Within GGA-PBEsol, the band of the symmetric Mo-F stretch of F bonded to three Mo (3 modes per cell) at the reacting site after the step WF4* → WF3* + F* (earlier: WF6 dissociates at its bond to F, then the fragment gives F to the face) on clean (110) surface of molybdenum (1.1 nm² surface cell) (remark: the product may have lower forms) is found to have a mean length of the bonds involved in the stretch of 2.167 Å.

Within ωB97M-V/C-PCM//B3LYP-D4, Ta-O bond breaking by H2O, with assistance from NH3, in the water-solvated TaO(OH)2-OTaO(OH)2 cluster model of Ta2O5 (microsolvated by 3 additional H2O, c(etchant) = 1 mol/L, bond hydrolysis) (remark: this method missed its lab check; includes the metal's uptake of water; the metal may hold too few waters; forms with a further bridge, which can be much lower, were left out) is found to have a relative Gibbs energy of the pre-reactive complex (25 °C, separated reactants as zero) of -171.6 kJ mol⁻¹ and a Gibbs free energy change from the separated reactants to the product complex at 25 °C of -90.9 kJ mol⁻¹.

Within r2SCAN+rVV10//rev-vdW-DF2, dissociation of adsorbed CH3C(CH2)NC(CH3)NCH(CH2)CH2 into CH2CH(CH2)NC(CH3)NC(CH2)CH2* and H* on Al-terminated NiAl(100) (remark: not checked against measurements) is found to have an energy of reaction with all species adsorbed separately of -0.59 eV.

the second intermediate in the aqueous cleavage of the Si-O bond of Si(OH)3-OB(OH)3⁻ (a cluster model of borosilicate glass) by water (helped by NH3) (3 further explicit waters, etchant at 1 mol/L, associative path; at this point: adduct) was studied in ωB97M-V/SMD//B3LYP-D4, where its WBI of the Si–O bond to the leaving group equals 0.38, its q_IAO(central Si) equals 1.86 e and its leaving-oxygen IAO charge equals -0.74 e.

Within r²SCAN, (Ca, Ge) co-doped layered hexagonal GaN with 4.17% Ca and 4.17% Ge on the cation sites, layers held flat (unstressed, disorder represented by a single Ga44Ca2Ge2N48 quasirandom cell) (remark: the same calculation in HSE06 missed its lab check) is found to have a calculated bandgap (counting any defect levels) of 1.7 eV.

a Si dangling bond back-bonded to three Si atoms near the Al2O3/Si(001) interface (0.5 Å into the Si from interface 2, the lower (001) face of Si against Al2O3, total charge 0, reaction: Si• + NH3 → Si-NH2 + H) was studied in LC-ωPBE (remark: one path at one site in one model; the bonds that change differ from those named; the end is hardly a minimum; the products have a lower arrangement; not checked against measurements), where its reverse reaction barrier equals 0.04 eV.

An O atom (in C4O4W; bonded to C, and to W of the surface) of the adsorbed product of the step W(CO)5* → W(CO)4* + CO* (earlier: W(CO)6 dissociates at its bond to CO) on bare W(110) (coverage 0.88 per nm²) was studied in r2SCAN+rVV10 (remark: the product may have lower forms), where its oxygen–carbon bond length equals 1.32 Å, its adsorbate–surface O–W bond length equals 2.04 Å and its z coordinate relative to the highest non-hydrogen atom of the slab without adsorbate equals 2.1 Å.

gaseous Ti(SiMe3)(OMe)3 (name: trimethoxo(trimethylsilyl)titanium) was studied in binary-encounter-Bethe (BEB) theory on Hartree-Fock orbitals with an ωB97M-V threshold (remark: not checked against measurements), where its total electron impact ionisation cross-section at 8 eV equals 0.0738 Å², its total electron impact ionisation cross-section at 10 eV equals 0.522 Å², its total electron impact ionisation cross-section at 12 eV equals 1.07 Å², its total electron impact ionisation cross-section at 15 eV equals 3.37 Å², its total electron impact ionisation cross-section at 20 eV equals 9.28 Å² and its total electron impact ionisation cross-section at 30 eV equals 18.4 Å².

An O atom (neighbours Ga at 1.80 Å (which has 5 O), In at 2.03 Å (6 O), In at 2.11 Å (6 O); 3.92 Å from the defect) at an O vacancy (charge 0; the missing O was bonded to 1 In, 1 Ga and 2 Zn; nearest metals Ga at 1.3 Å, Zn at 1.8 Å, Zn at 1.9 Å, In at 2.4 Å and In at 3.3 Å) in amorphous In-Ga-Zn-O (In:Ga:Zn = 2:3:1) (broadening = 1 eV, energy calibrated to expt. ZnO peak) was studied in r2SCAN with half a core hole (remark: such values missed their lab check; a learned potential made the glass), where its E_onset (O K-edge, σ = 0.25 Mb) equals 532.11 eV, its absorption-weighted mean photon energy ⟨E⟩ at the O K edge from 528 to 548 eV equals 539.28 eV, its energy of the 1st of 2 peaks in the oxygen K-edge X-ray absorption spectrum equals 539.1 eV and its O K-edge absorption peak energy (2nd of 2 peaks) equals 546.2 eV.

Within B3LYP-D4/C-PCM, the transition state in the aqueous cleavage of the Ge-H bond of GeH3-H by acid hydrolysis with H3O⁺ (3 further explicit waters, etchant at 1 mol/L, direct path with no adduct; at this point: Ge-O forms, Ge-H breaks and 2 H transfers) is found to have a Ge–H_LG distance (LG: leaving group) of 1.791 Å, a modulus of the imaginary frequency ωi of 809 1/cm, a Ge-O distance (forming bond) of 2.259 Å and an attack angle relative to the bond to the leaving group of 177 °.

The band of the bend of OH bonded to Al and Hf (the higher in wavenumber of 2 such; one mode per cell) at the reacting site after the step O-H* + HfCl4 → O-HfCl3* + HCl on hydroxylated α-Al2O3(1-102) surface with 4.1 terminal and 4.1 bridging OH groups per nm² (1.2 nm² surface cell) was studied in GGA-PBEsol (remark: not checked against measurements; the product may have lower forms; rough, from few k-points), where its IIR per cell (in-plane, x + y) equals 360 km/mol.

Within harmonic transition-state theory on optB88-vdW//rev-vdW-DF2, H2* → 2 H* on Cp-precovered Ir(211) (2.2 Cp/nm²) (supercell area of 1.82 nm²) (remark: the same calculation in rev-vdW-DF2 missed its lab check on clean surfaces' barriers; the saddle is mainly another motion than the bond's breaking) is found to have a log10 of the reverse rate constant in s⁻¹ at 300 °C, per site at unit coverages of 3.7.